Computed values

ordered Hf0.5Zr0.5Ni (No. 38) was studied in r2SCAN meta-GGA, where its V_zz at the Hf nucleus equals -3.82 ×10²¹ V/m², its asymmetry parameter η of the Hf EFG tensor equals 0.56, its modulus of the hafnium nuclear quadrupole coupling e²Qq/h equals 312 MHz, its highest Hf NQR frequency equals 64.6 MHz, its V_zz at the Zr nucleus equals 2.75 ×10²¹ V/m² and its asymmetry parameter η of the Zr EFG tensor equals 0.90.

C22H22Cl2CuN2O8S2 (No. 2) was studied in r2SCAN+rVV10, where its mean Cl Bader volume equals 5.5 Å³.

Mo2RhIr (Pmm2) was studied in r2SCAN meta-GGA, where its V_zz at the Rh nucleus equals 2.93 ×10²¹ V/m² and its asymmetry parameter η of the Rh EFG tensor equals 0.74.

CoInPtSc (No. 216) was studied in r2SCAN meta-GGA, where its unscreened free-carrier plasma energy ħω_p equals 4.09 eV, its lowest volume plasmon energy E_p equals 13.39 eV, its absorptance averaged over the solar spectrum in the opaque limit equals 47 %, its visible transmittance T_vis at a film thickness of 10 nm equals 27 % and its average interband ε₂ between 800 and 2500 nm equals 21.

Within r2SCAN meta-GGA, As3PS2Sc6 (No. 12) is found to have an E_f of -1.81 eV/atom.

Al5Zn2 (No. 15) was studied in r2SCAN meta-GGA, where its unscreened free-carrier plasma energy ħω_p equals 9.74 eV, its lowest unscreened intraband plasma energy over electric-field directions equals 9.41 eV, its lowest volume plasmon energy E_p equals 15.13 eV, its localized surface plasmon resonance quality factor −ε_1/ε_2 at 633 nm equals 1.6, its absorptance averaged over the solar spectrum in the opaque limit equals 12 % and its visible transmittance T_vis at a film thickness of 10 nm equals 7 %.

Ge4LaPd4Sr2 (No. 71) was studied in r2SCAN meta-GGA, where its CIELAB lightness L* equals 77, its color coordinate a* equals -2, its color parameter b* equals 14 and its CIE 1976 a,b chroma equals 14.

InPdRuSc (No. 216) was studied in r2SCAN meta-GGA, where its reflectance dip wavelength equals 600 nm and its minimum reflectance of the dip equals 44 %.